DFT results

With PBEsol, we obtain for a neutral missing Al atom in AlCoMnPt (#216) (32-atom cell) a density of states within about 0.4 eV of the Fermi level of 0.400 states/eV per atom, a net spin moment of the cell of 37.12 μB and a largest spin moment on one atom of 3.254 μB.
Calculations on a Ga-for-Pt substitution (next to 8 Ni and 4 Pt) in Co₂Ni₅Pt₅ (#12) (1 in 15) with HSE06 (remark: doubtful: the cells may be in different spin or electronic states, so their differences needn't come from the stated change) yield a density of states within about 0.4 eV of the Fermi level of 0.285 states/eV per atom, a spin polarisation near the Fermi level of -25.95 % and a net spin moment of the cell of 32.76 μB.
Calculations on a neutral missing Y atom in AlGa₂Rh₄Y (#166) (32-atom cell) with BEEF-vdW yield a density of states within about 0.4 eV of the Fermi level of 0.263 states/eV per atom.
With r²SCAN, we obtain for Fe6Al2B (P-62m) a density of states within about 0.4 eV of the Fermi level of 0.493 states/eV per atom, a spin polarisation near the Fermi level of -52.56 % and a largest spin moment on one atom of 2.667 μB.